DFT results

With transition-state theory on rev-vdW-DF2//r2SCAN+rVV10, we obtain for the reaction OH* + triazole → C2H2N3* + H2O (triazole = 1,2,4-triazole) on a-Al₂O₃ slab with 7.2 surface OH per nm² (1.11 nm² cell, gas at 10 Pa) (remark: this method missed its lab check on sticking probabilities; a lower path may exist; includes a surface proton's move; one patch of a glass that a learned potential made; other bonds change too; the slab has a lower form) a Arrhenius activation energy of the reaction from the adsorbed state (250 °C) of 1.23 eV and a log10 of the rate constant of the reaction from the adsorbed state in s⁻¹ (250 °C) of 0.3.

Calculations on the band of the antisymmetric deformation of CH3 bonded to O (3 modes per cell) at the reacting site after the step Si-H* + Si(nPr)(OMe)3 → Si-Si(nPr)(OMe)2* + MeOH on H-saturated Si(100)-2×1 (two H per dimer, one on each Si) (1.2 nm² cell) with DFT (PBEsol) (remark: not checked against measurements; the product may have lower forms; rough, from few k-points) yield an infrared intensity (per cell, summed over both in-plane directions) of 11 km/mol.

With PBEsol (partly with r2SCAN force constants) + T-matrix and Boltzmann transport, we obtain for V_O in indium gallium zinc oxide (ZnInGaO₄) [R3m, rhombohedral] (ordered model, (1 Ga + 3 Zn)-coordinated O site, neutral, 1e20 defects/cm³) (remark: the same calculation in r2SCAN missed its lab check; the real, disordered material conducts heat much less well; a lower structure may have been missed; this charge state may not be the stable one) a lattice thermal conductivity at 300 K (perpendicular to c) of 18.4 W/(m K) and a lattice thermal conductivity at 300 K (along c) of 14.2 W/(m K).

Calculations on GaHf₂ [I4/mcm, tetragonal] (r2SCAN structure) with PBEsol + Boltzmann transport with a constant mean free path (remark: the same calculation in r2SCAN missed its lab check) yield an ordinary weak-field Hall coefficient at 295 K (negative if electron-like) (field along a) of 0.101 ×10⁻¹⁰ m³/C, an ordinary weak-field Hall coefficient at 295 K (negative if electron-like) (field along c) of 7.09 ×10⁻¹⁰ m³/C and an ordinary weak-field Hall coefficient at 295 K (negative if electron-like) (averaged over directions) of 2.43 ×10⁻¹⁰ m³/C.

With transition-state theory on optB88-vdW//r2SCAN+rVV10, we obtain for the reaction O-H* + HfCp(NMe2)3 → O-Hf(C5H5)(NMe2)2* + HNMe2 (HfCp(NMe2)3 = (cyclopentadienyl)tris(dimethylamido)hafnium) at a full inhibitor layer of hexafluoroacetylacetone (enol) (bound by Hhfac + OH* → C5HO2F6* + H2O; 2.5 per nm²), less one molecule per cell, on a-HfO₂ slab with 6.7 surface OH per nm² (1.19 nm² cell, gas at 10 Pa) (remark: not checked against measurements; from a constrained structure, not a true saddle; one patch of a glass that a learned potential made; the reference layer relaxed to a lower form; with estimated vibrations) a Arrhenius activation energy of the reaction from the adsorbed state (250 °C) of 0.97 eV, a log10 of the rate constant of the reaction from the adsorbed state in s⁻¹ (250 °C) of -1.2, a log10 of the reverse rate constant in s⁻¹ (250 °C) of 4.5 and a log10 of the reaction probability per collision (250 °C) of -8.7.

Calculations on the reaction O-[C4H12NSi]* + Ru(EtCp)(dmpd) → O-Ru(EtCp)* + [C4H12NSi]dmpd (Ru(EtCp)(dmpd) = (2,4-dimethylpentadienyl)(ethylcyclopentadienyl)ruthenium) at a full inhibitor layer of bis(dimethylamino)dimethylsilane (bound by SiMe2(NMe2)2 + H* → SiC4H12N* + C2H7N; 2.1 per nm²) on a-SiO₂ slab with 4.1 surface OH per nm² (1.45 nm² cell, gas at 10 Pa) with transition-state theory on rev-vdW-DF2//r2SCAN+rVV10 (remark: not checked against measurements; from a constrained structure, not a true saddle; one patch of a glass that a learned potential made; the slab has a lower form; with estimated vibrations) yield a log10 of the rate constant of the reaction from the adsorbed state in s⁻¹ (250 °C) of -25.6.

Calculations on Ti3O5 [C2/m] with optB88-vdW//rev-vdW-DF2 (remark: not checked against measurements) yield a formation energy of -3.23 eV per atom. Experimentally, it has a formation enthalpy of -2459.4 kJ/mol (298 K).

With r2SCAN+rVV10, we obtain for one Kr atom in Si₃N₄ glass (at one cell's bottleneck, in a ring of 5 Si and 5 N atoms, centred 1.04 Å from the nearest atom of the undisturbed glass, closest contact Kr to Si 2.20 Å) (remark: a learned potential made the glass; bonds of the glass change) a length of the hop over the barrier of 6.2 Å, a largest net move of an atom of the glass in the hop over the barrier of 0.4 Å, a barrier of that single hop from its shallower side (at coarser settings) of 4.00 eV and a barrier of that single hop from its deeper side (at coarser settings) of 4.42 eV.

With HSE06 (partly with r2SCAN force constants) + T-matrix and Boltzmann transport, we obtain for Zn on C's site in 4H-SiC [P63mc] (4H polytype, hexagonal (h) C site, charge -1, 1 unpaired electron, no free-carrier scattering, 1e20 defects/cm³) (remark: the same calculation in r2SCAN missed its lab check on dopants that give free carriers; the defect's scattering is probably a little low; leaves out scattering by the defect's spin or reorientation; rough, as its electronic state depends on the k-points) a mean phonon-defect scattering rate (2 THz) of 16 ns⁻¹, a mean phonon-defect scattering rate (3 THz) of 400 ns⁻¹, a mean phonon-defect scattering rate (4 THz) of 110 ns⁻¹, a mean phonon-defect scattering rate (6 THz) of 230 ns⁻¹, a mean phonon-defect scattering rate (8 THz) of 200 ns⁻¹ and a mean phonon-defect scattering rate (12 THz) of 160 ns⁻¹.

Calculations on gaseous SiPhF3 (name: trifluoro(phenyl)silane) with binary-encounter-Bethe (BEB) theory on Hartree-Fock orbitals with an ωB97M-V threshold (remark: not checked against measurements) yield an electron-impact ionization rate coefficient (Maxwellian electrons, kT = 2 eV) of 3.1e-16 m³/s, an electron-impact ionization rate coefficient (Maxwellian electrons, kT = 3 eV) of 2.5e-15 m³/s, an electron-impact ionization rate coefficient (Maxwellian electrons, kT = 5 eV) of 1.6e-14 m³/s and an electron-impact ionization rate coefficient (Maxwellian electrons, kT = 10 eV) of 9.3e-14 m³/s.

With rev-vdW-DF2, we obtain for a bilayer of α-In2Se3-type Ga2S3 (fourfold side down) on α-In2Se3-type Ga2S3 (fourfold side up) sliding from AcBbA BcCaB to AcBbA CaAbC stacking (sites lettered from the bottom, anions in capitals) (remark: not checked against measurements; sensitive to the choice of valence shells) an energy of a shear domain wall (Frenkel-Kontorova model) of 0.651 eV/nm, an energy of a tensile domain wall (Frenkel-Kontorova model) of 1.196 eV/nm and a width of a tensile domain wall (Frenkel-Kontorova model) of 7.46 nm.

With transition-state theory on optB88-vdW//r2SCAN+rVV10, we obtain for the reaction [C6H13S]* + Ru(tmm)(CO)3 → [C6H13S]Ru(tmm)(CO)2* + CO (Ru(tmm)(CO)3 = tricarbonyl(trimethylenemethane)ruthenium) at a full inhibitor layer of hexanethiol (bound by HexSH → C6H13S* + ½ H2; 5.7 per nm²) on pristine Ru(0001) (1.57 nm² cell, gas at 10 Pa) (remark: not checked against measurements; a higher saddle may lie on the way; a spectator ligand has slipped on or left its metal; from a constrained structure, not a true saddle; with estimated vibrations) a log10 of the net rate per site in s⁻¹, ignoring competing reactions (150 °C) of -32.3, a log10 of the net rate per site in s⁻¹, ignoring competing reactions (250 °C) of -26.4 and a log10 of the net rate per site in s⁻¹, ignoring competing reactions (350 °C) of -22.3.

Calculations on clean NiSi(010) with adsorbed H₂, face indexed in Pnma with b the shortest axis (coverage 0.89 per nm², intact) with r2SCAN+rVV10 (remark: the thin slab distorts; the surface is metastable, as it has a lower form) yield a deformation energy of the surface of 0.11 eV, a deformation energy of the adsorbate of 0.09 eV, an interaction energy of the deformed adsorbate and surface of -0.53 eV, a nonlocal dispersion term of the adsorption energy of -0.06 eV, a zero-point energy change on adsorption of 0.13 eV and a highest harmonic wavenumber of the adsorbate of 3290 cm-1.

With PBEsol on r2SCAN+rVV10 geometries, we obtain for rutile-type TiO₂ with 1 Al on the Ti sublattice and 1 F on the O sublattice per 8-formula-unit cell (lowest arrangement found, (101) film clamped to the lattice of IrO2, space group P1, the ideal rutile cell's axes) (remark: not checked against measurements; for one orientation of the dopants) a mean Born effective charge of O along a of -2.91 e, a mean Born effective charge of O along b of -2.79 e, a mean Born effective charge of O along c of -3.37 e, a mean Born effective charge of F along a of -1.60 e, a mean Born effective charge of F along b of -1.56 e and a mean Born effective charge of F along c of -1.69 e.

Calculations on the breaking of the Ge-Si bond in a cluster model of SiGe, GeH(GeH₃)₂-SiH₃, on reaction with HF in the aqueous phase (3 further explicit waters, etchant at 1 mol/L, direct path with no adduct) with ωB97M-V/SMD//B3LYP-D4 (remark: this method missed its lab check; ωB97M-V's barriers for Ge and SiGe are far above those from measured etch rates) yield a gas-phase electronic part of the Gibbs energy barrier at 25 °C of 224.6 kJ/mol, a continuum solvation part of the Gibbs energy barrier at 25 °C of -68.3 kJ/mol, a zero-point part of the Gibbs energy barrier at 25 °C of -6.3 kJ/mol, a thermal enthalpy part of the Gibbs energy barrier at 25 °C of 3.3 kJ/mol and an entropic (-TΔS) part of the Gibbs energy barrier at 25 °C of 45.2 kJ/mol.

Calculations on substitutional Co on the Al site (Co_Al) in Al₃Ru₂ [I4/mmm, tetragonal] (the 4e Al site) with r2SCAN meta-GGA yield a relaxation volume (245-site supercell) of -2.0 Å³, a distance from the defect atom to the nearest Ru atom of 2.54 Å, a displacement of the Co defect atom from the center of its site of 0.07 Å, a Bader charge of the Co defect atom of -0.32 e and a local magnetic moment of the Co defect atom along the cell's of 1.94 μB.

Calculations on the reaction TiCpCl* → Ti(Cp)* + Cl* on Si-terminated C54-TiSi2(111) with optB88-vdW//rev-vdW-DF2 (remark: this method puts whole depositions too far uphill) yield a reaction energy (each species adsorbed separately) of -0.12 eV.

Calculations on adsorbed cyclo-C(CHCH₃)CHCHCHCHCH on the (110) surface of molybdenum with rev-vdW-DF2 (remark: this method missed its lab check) yield a formation energy (against CH4(g) and H2(g)) of 4.85 eV.

With HSE06 on r2SCAN geometries, we obtain for an O atom (bonded to 2 In and 1 Ga; to 2 In and 2 Ga without the defect; 2.42 Å from the defect) at an O vacancy (charge 0; the missing O was bonded to 1 In and 2 Ga; nearest metals Ga at 1.3 Å, Ga at 1.6 Å, In at 2.2 Å, In at 3.4 Å and Ga at 3.4 Å) in a-In–Ga–Zn–O with cation ratio In:Ga:Zn = 1:4:1 (remark: such values missed their lab check; a learned potential made the glass) a quadrupole coupling C_Q of ¹⁷O of 4.17 MHz.

With HSE06 hybrid DFT, we obtain for substitutional Re on the Zr site (Re_Zr) in monoclinic zirconia [P2₁/c, monoclinic] (net spin 1 μB at charge +2 and 2 μB at charge +1) (remark: such energies were too low in their lab check) a vertical emission energy if radiative (electron capture at charge +2) of 2.25 eV and a vertical photoionization energy (electron release from charge +1) of 4.24 eV.

With non-spin-polarized r2SCAN+rVV10//rev-vdW-DF2 in VASP, we obtain for the reaction cyclo[C(CHCH)CHCHCHCH]* → cyclo[C(CCH)CHCHCHCH]* + H* on CoAl(110) (remark: the same calculation in rev-vdW-DF2 missed its lab check; these minima needn't be the lowest) a forward barrier from the local minimum just before the transition state of 0.580 eV and a reverse barrier from the local minimum just after the transition state of 0.990 eV.

Calculations on the reaction Si2* → 2 Si* on Si-terminated PtSi(011) (axes b < a < c) with rev-vdW-DF2 yield a Si-Si distance in the transition state (breaking bond) of 3.33 Å, a magnitude of the transition state's imaginary frequency (rigid slab) of 53 cm-1, a net Bader charge on the adsorbate in the transition state of 0.82 e and a zero-point correction to the forward barrier of -0.02 eV.

With PBEsol on r2SCAN geometries, we obtain for Al diffusing interstitially in zirconium nitride (ZrN) [Fm-3m, cubic] (remark: not checked against measurements) a migration barrier (in all three dimensions) of 2.19 eV and a solution energy at the highest saddle (against bulk Al) of 10.33 eV.

With r2SCAN+rVV10, we obtain for polar orthorhombic (Pca21) Hf0.5Zr0.5O2 (clamped to the polar phase's (111) plane at -1% biaxial strain, in its own lowest orientation, one quasi-random Hf16Zr16O64 cell) a mean Bader charge of Hf of 2.73 e, a mean Bader charge of Zr of 2.69 e and a mean Bader charge of O of -1.35 e.